Simulation summary

Co1 Ru1 Sn8 [I-4c2, tetragonal]; SevenNet-0 (machine-learned potential); K0 65 GPa
Ge5SiN8 [I-4], +1.2% biaxial strain in the (001) plane; DFT (LDA); theoretical Eg^dir 2.278 eV
Ga1 In1 S3 [R3c, rhombohedral], (0001)-plane biaxial strain: +1.5%; DFT-r2SCAN; lattice parameter a 6.482 Å; unit-cell edge length c 16.98 Å; density 4.527 g/cm³; nearest-neighbor distance averaged over all atoms 2.428 Å; shortest bond length from Ga to its first coordination sphere 2.390 Å; maximum first-shell Ga–neighbour separation r_max 2.668 Å
C1 Ca1 F1 K1 O3 [P-6m2, hexagonal], (0001)-plane biaxial strain: -2%; vdW-DF-cx (remark: doubtful); hole conductivity effective mass (directional harmonic mean) 1.323 m₀
Al1 As2 In2 P1 [Cm, monoclinic], ε_[010] = +1.6%, uniaxial; TPSS; theoretical Eg^dir 1.022 eV
L12 LaPb3 [Pm-3m, cubic], +2% (001) biaxial strain, out-of-plane dimension fixed; DFT-r2SCAN (remark: doubtful); Fermi-surface average of vF 5.259 10⁵ m/s
As2 Ge2 Te5 [P-3m1, trigonal]; HSE03 (remark: doubtful: the k-points may have missed a band edge, or a crossing of bands); theoretical band gap Eg 0.5 eV
Au1 O7 Ru1 V2 [C2, monoclinic]; DFT-PBE; magnetic moment per atom 0.1 μB/atom